First-principles data

[r2SCAN meta-GGA] CoIn4 (Pm-3m): unit cell dimension a = 4.956 Å, crystal density = 7.070 g cm⁻³, mean nearest-neighbor separation = 2.683 Å
[r2SCAN meta-GGA] monoclinic YSc₂In₂N₅ (Cm, #8), (001) plane strained biaxially by +1.5%: unit cell dimension a = 11.04 Å, unit-cell edge length b = 3.341 Å, lattice constant c = 8.000 Å, crystal density = 6.212 g cm⁻³, mean nearest-neighbor separation = 2.261 Å, shortest Sc–X distance (X in the first shell) = 2.216 Å
[HSE06 hybrid DFT] rhombohedral Sr₂AgP (R3̄m, #166): unit cell dimension a = 4.506 Å, lattice constant c = 23.12 Å, crystal density = 3.849 g cm⁻³, mean nearest-neighbor separation = 3.135 Å
[r²SCAN+rVV10] tetragonal Ni₅AsTe₂ (I4/mmm, #139): unit cell dimension a = 3.717 Å, lattice constant c = 18.65 Å, crystal density = 8.038 g cm⁻³, mean nearest-neighbor separation = 2.462 Å
[r2SCAN meta-GGA] tetragonal InGa₂Sb₃ (I4̄m2, #119), under an applied pressure of 2 GPa: unit cell dimension a = 4.380 Å, lattice constant c = 18.64 Å, crystal density = 5.755 g cm⁻³, mean nearest-neighbor separation = 2.663 Å, shortest Ga–X distance (X in the first shell) = 2.640 Å, maximum distance from Ga to its first-shell neighbors = 2.646 Å
[DFT (PBEsol)] GaN: unit cell dimension a = 3.181 Å, lattice constant c = 5.184 Å, crystal density = 6.120 g cm⁻³, mean nearest-neighbor separation = 1.945 Å, average distance from N to its 4 nearest neighbors = 1.947 Å [experiment: a = 3.189, c = 5.185 Å (300 K), density = 6.095 g/cm³]
[r2SCAN meta-GGA] tetragonal WRu₃ (I4/mmm, #139): unit cell dimension a = 3.828 Å, lattice constant c = 7.701 Å, crystal density = 14.33 g cm⁻³, mean nearest-neighbor separation = 2.707 Å
[r2SCAN meta-GGA] rhombohedral La₂NiGa (R3m, #160): unit cell dimension a = 4.420 Å, lattice constant c = 17.58 Å, crystal density = 6.804 g cm⁻³, mean nearest-neighbor separation = 2.782 Å
[HSE06 hybrid DFT] Zn2SSe (I-42d): unit cell dimension a = 5.563 Å, lattice constant c = 11.11 Å, crystal density = 4.669 g cm⁻³, mean nearest-neighbor separation = 2.383 Å, shortest Zn–X distance (X in the first shell) = 2.358 Å, maximum distance from Zn to its first-shell neighbors = 2.461 Å
[DFT (PBEsol)] Ti4Cr (I4/m), +1.5% biaxial strain in the (001) plane: unit cell dimension a = 7.191 Å, lattice constant c = 3.036 Å, crystal density = 5.150 g cm⁻³, mean nearest-neighbor separation = 2.553 Å, shortest Cr–X distance (X in the first shell) = 2.553 Å, maximum distance from Cr to its first-shell neighbors = 2.553 Å
[DFT (PBEsol)] tetragonal Cs₂AuCdI (P4/nmm, #129): unit cell dimension a = 5.248 Å, lattice constant c = 16.29 Å, crystal density = 5.197 g cm⁻³, mean nearest-neighbor separation = 3.320 Å, shortest Au–X distance (X in the first shell) = 2.803 Å, maximum distance from Au to its first-shell neighbors = 2.803 Å
[r2SCAN meta-GGA] rhombohedral ordered In₀.₅Al₀.₅P₀.₅As₀.₅ (R3m, #160), (0001) plane strained biaxially by +0.5%: unit cell dimension a = 4.116 Å, lattice constant c = 19.97 Å, crystal density = 4.212 g cm⁻³, mean nearest-neighbor separation = 2.437 Å, shortest In–X distance (X in the first shell) = 2.539 Å, maximum distance from In to its first-shell neighbors = 2.642 Å